Simulation summary

Formula  Symmetry  Method  Optical dielectric constant (real part, 633 nm)  Absorptive part ε2 of the complex permittivity for 633 nm light
monoclinic WN  Cm, No. 8  DFT-r2SCAN  14  13
monoclinic Sc2RuSn2  C2/m, No. 12  DFT-r2SCAN  2.1  20
tetragonal Ca2AgGe  P4/mmm, No. 123  DFT-r2SCAN  -4.5  12
tetragonal ScIr2Al  P4/mmm, No. 123  DFT-r2SCAN  1.8  17
hexagonal Zr6PdBi2  P-62m, No. 189  DFT-r2SCAN  1.2  22
rhombohedral YPt3Al9  R32, No. 155  DFT-r2SCAN  12  20
trigonal IrPd2Sb6  P-31m, No. 162  DFT-r2SCAN  5.1  34
tetragonal ZrFe4Zn8  I4/mmm, No. 139  DFT-r2SCAN  1.4  21